First-principles data

Ca2Rh5SiB2 (P4/mbm, no. 127) was studied in DFT (r2SCAN), where its reflectance (450 nm) equals 40 %, its reflectance (550 nm) equals 46 %, its reflectance (633 nm) equals 45 % and its reflectance (650 nm) equals 45 %.